DD-PBE0 on r²SCAN geometries run on an extra Li atom in amorphous Zr2Al2O7, charge 0, mean over cells (remark: not checked against measurements; a learned potential made the glass; a lower path may be missing; charge or spin leaves the guest in some cells) finished: barrier to migrate 10 Å from its lowest site = 1.87 eV
r2SCAN run on single interstitial Cu atom in a-Sc2O3, q = 0, cell-to-cell mean (remark: not checked against measurements; a learned potential made the glass; charge or spin leaves the guest in some cells) finished: barrier to migrate 10 Å from its lowest site = 1.33 eV
DD-PBE0 on r²SCAN geometries run on single interstitial Mo atom in a-Zn2SiO4, q = +3, cell-to-cell mean (remark: not checked against measurements; a learned potential made the glass; a saddle is unconfirmed) finished: barrier to migrate 10 Å from its lowest site = 4.39 eV
HSE06 on r²SCAN geometries run on single interstitial Li atom in a-CaMgSi2O6, q = +1, cell-to-cell mean (remark: not checked against measurements; a learned potential made the glass) finished: barrier to migrate 10 Å from its lowest site = 1.13 eV
r2SCAN run on interstitial Ga atom in fluorinated silicate glass (SiOF) containing 7% F, q = +1, cell-to-cell mean (remark: not checked against measurements; the glass is a bond-switching model; a lower path may be missing) finished: barrier to migrate 10 Å from its lowest site = 0.81 eV
r²SCAN+rVV10 on r²SCAN geometries run on an extra K atom in hydrogenated amorphous silicon carbonitride (SiCN:H) with 39% H, charge +1, mean over cells (remark: not checked against measurements; the glass is a bond-switching model) finished: barrier to migrate 10 Å from its lowest site = 0.81 eV
HSE06 on r²SCAN geometries run on single interstitial Sr atom in a-InGaZnO4, q = +2, cell-to-cell mean (remark: not checked against measurements; a learned potential made the glass) finished: barrier to migrate 10 Å from its lowest site = 3.21 eV
PBEsol on r²SCAN geometries run on added Ru atom in a-SiBCN (8% H), q = 0, cell-to-cell mean (remark: not checked against measurements; the glass is a bond-switching model; the guest binds to a flaw of the glass in some cells; a saddle is unconfirmed; may be too low, as a lower state was found) finished: barrier to migrate 10 Å from its lowest site = 3.96 eV
HSE06 on r²SCAN geometries run on an extra Na atom in fluorosilicate glass (SiOF) with 7% F, charge +1, mean over cells (remark: not checked against measurements; the glass is a bond-switching model) finished: barrier to migrate 10 Å from its lowest site = 0.46 eV
HSE06 on r²SCAN geometries run on an extra In atom in amorphous SiO2, charge +1, mean over cells (remark: the same calculation in r2SCAN missed its lab check; a learned potential made the glass) finished: barrier to migrate 10 Å from its lowest site = 0.84 eV
r2SCAN run on single interstitial Ba atom in a-Al2O3, q = +2, cell-to-cell mean (remark: not checked against measurements; a learned potential made the glass; a lower path may be missing) finished: barrier to migrate 10 Å from its lowest site = 5.58 eV
DD-PBE0 on r²SCAN geometries run on an extra Cu atom in amorphous Nb2O5, charge +1, mean over cells (remark: not checked against measurements; a learned potential made the glass) finished: barrier to migrate 10 Å from its lowest site = 0.82 eV